{"formula": "VMnNi₆", "sg": "Pmm2", "xc": "PW91", "net magnetic moment [μB/atom]": 0.47}